Calculated properties

| Compound | Space group | Method | Result |
|---|---|---|---|
| calcium gallium iodide (CaGa<sub>2</sub>I<sub>6</sub>) | R3, #146 | r2SCAN+rVV10 | pressure coefficient of the band gap dE_g/dP -108 meV/GPa; calculated bandgap volume deformation potential α<sub>V</sub> 1.16 eV; calculated volume deformation potential of the minimum direct band gap 0.55 eV; bulk modulus −V(∂P/∂V) 10.7 GPa |
| cobalt titanium vanadium oxide (CoTiV<sub>4</sub>O<sub>12</sub>) | C2, #5 | r2SCAN+U | pressure coefficient of the band gap dE_g/dP 2.7 meV/GPa; calculated bandgap volume deformation potential α<sub>V</sub> -0.14 eV; calculated volume deformation potential of the minimum direct band gap -0.28 eV; normalized volume derivative of the magnetic moment, (V/M)(dM/dV) 0.08; bulk modulus −V(∂P/∂V) 51.6 GPa |
| Sr<sub>2</sub>GeF<sub>8</sub> | C2/m, #12 | r2SCAN | pressure coefficient of the band gap dE_g/dP 44.2 meV/GPa; calculated bandgap volume deformation potential α<sub>V</sub> -2.73 eV; calculated volume deformation potential of the minimum direct band gap -2.73 eV; bulk modulus −V(∂P/∂V) 61.9 GPa |
| C<sub>12</sub>H<sub>22</sub>N<sub>2</sub>O<sub>2</sub>S<sub>2</sub> | P-1, #2 | r2SCAN+rVV10 | pressure coefficient of the band gap dE_g/dP -69.8 meV/GPa; calculated bandgap volume deformation potential α<sub>V</sub> 0.95 eV; calculated volume deformation potential of the minimum direct band gap 1.26 eV; bulk modulus −V(∂P/∂V) 13.7 GPa |